Task: estimate the r²SCAN result for Zr₄PdAg (#65).
Answer: ΔEf -0.30 eV atom⁻¹

Task: estimate the PET-OMat-S (machine-learned potential) result for In₃GaSbAs₃ (#38).
Answer: ΔEf -0.21 eV atom⁻¹